Calculated properties

gaseous Ir(SiH3)(CO)⁻, doublet, anion of: carbonyl(silyl)iridium by ωB97X-D3(BJ) => Ir–Si interatomic distance 2.466 Å, Ir–C interatomic distance 1.841 Å, C–Ir–Si angle 179 deg
an isolated pair of neutral He and Ir atoms, lowest electronic state found, spin-unrestricted by scalar-relativistic r2SCAN => excess of α over β electrons at an interatomic distance of 0.1 Å 1, excess of α over β electrons at an interatomic distance of 0.125 Å 1, excess of α over β electrons at an interatomic distance of 0.15 Å 1, excess of α over β electrons at an interatomic distance of 0.2 Å 1, excess of α over β electrons at an interatomic distance of 0.25 Å 1, excess of α over β electrons at an interatomic distance of 0.3 Å 1
gaseous Si(NMe2)2(OH), name: bis(dimethylamido)(hydroxo)silicon by ωB97X-D3(BJ) => zero-point energy 4.920 eV
Ti-site-substituted BaTiO₃ in the perovskite structure (3 Hf per 8 f.u.), one quasi-random cell, stress-free, space group Cm, pseudocubic axes a ≤ b ≤ c by LDA (remark: not checked against measurements) => a-axis length 3.995 Å, unit-cell dimension b 4.041 Å, lattice parameter c 4.041 Å, cell volume per formula unit 65.23 Å³, average M–X–M angle between connected octahedra 174.6 deg, maximum absolute deviation of the lattice angles α, β, γ from 90° 0.2 deg